DFT results

Within PBE, MgO [Fm-3m] is found to have a computed band gap E_g of 5.10 eV. In the lab, it shows a band gap of 7.5 eV (rocksalt, approximate value). A sheet of MoW3Te8 was studied in LDA+SOC, where its computed band gap E_g equals 0.95 eV. VTaCN [P3m1, #156] (+4.5% (10-10) biaxial strain) was studied in LDA, where its computed band gap E_g equals 0.00 eV. LiNaS2 [P6_3/mmc, #194] (+0.8% [1-100] uniaxial strain) was studied in SCAN, where its computed band gap E_g equals 1.31 eV. Al2BN3 [P3m1, #156] was studied in r2SCAN, where its computed band gap E_g equals 4.99 eV. CuNiIrRu [Pmm2, #25] was studied in PBE, where its computed band gap E_g equals 0.00 eV. Within GW (G0W0@PBE), Hf3ZrO8 [P-4m2] (+1.6% biaxial strain in the (100) plane) is found to have a computed band gap E_g of 5.97 eV. Within HSE06@PBE, ZnMgSi2N4 [Pc, #7] ([010]–[001] shear strain: +5.4%) is found to have a computed band gap E_g of 4.74 eV. Within LDA, Ti3ZrSi4 [Pmm2, #25] (remark: doubtful: it relaxed to a cell whose proportions differ from the given one's by over 8%) is found to have a computed band gap E_g of 0.00 eV. Within vdW-DF-C09, Sn2Cu3Ag3 [Pm, #6] (+1.5% (001) biaxial strain) is found to have a computed band gap E_g of 0.00 eV. Within HSE06@PBE, In5AlP6 [P-4m2] (at 6 GPa) is found to have a computed band gap E_g of 2.07 eV. Within PBEsol, PbCsBr2I [P4/mmm, #123] (-1.6% [110] uniaxial strain) is found to have a computed band gap E_g of 1.22 eV. Within HSE06@PBE, ZrSi5N8 [Pm, #6] is found to have a computed band gap E_g of 4.01 eV. MgZnO2 [R-3m] (-1% biaxial strain in the (0001) plane) was studied in HSE06@PBE, where its computed band gap E_g equals 4.25 eV. Measurements on Mg0.5Zn0.5O (alloy) find a band gap of 4.5 eV (film). Zn5Hg2S6Se [R3m, #160] was studied in PBE (remark: doubtful: the gap is so narrow that the bands may be crossed or inverted), where its computed band gap E_g equals 0.05 eV. GeSi2N4 [P2_1/m, #11] (-3% (001) biaxial strain) was studied in PBE0@PBE, where its computed band gap E_g equals 5.99 eV. Within PBE, GePb4C4Sn [Imm2] is found to have a computed band gap E_g of 0.00 eV. Within r2SCAN, ScYSi2O7 [C2, #5] (+2.4% (001) biaxial strain) is found to have a computed band gap E_g of 5.08 eV. InGa3TeSe3 [P3m1] (+3% uniaxial strain along [11-20], other dimensions held) was studied in B3LYP (remark: doubtful: the step to a band edge, which was taken from another method's bands, may not hold here), where its computed band gap E_g equals 0.55 eV. zinc blende SiGe [F-43m, #216] was studied in r2SCAN, where its computed band gap E_g equals 0.78 eV. When Si0.5Ge0.5 (alloy, amorphous) is measured, the optical gap is 1.43 eV (film, hydrogenated a-Si,Ge:H, about 50 at.% Ge, magnetron sputtered, Tauc plot). Y2MgO4 [I4/mmm, #139] (with the lattice vectors of MgLa2O4) was studied in HSE06, where its computed band gap E_g equals 4.13 eV. Within PBE0, Sc3InAl2N6 [P4mm] (+1.6% biaxial strain in the (001) plane, other dimensions held) is found to have a computed band gap E_g of 2.28 eV. Within r2SCAN, TlErSeTe [R3m, #160] is found to have a computed band gap E_g of 0.00 eV. Hf2Zr4CB5 [P3m1] was studied in PBE, where its computed band gap E_g equals 0.00 eV.